DFT results

Crystal; Symmetry; Method; Distance to the next valence band [eV]
triclinic SbI2F6; P-1; r2SCAN+rVV10; 0.47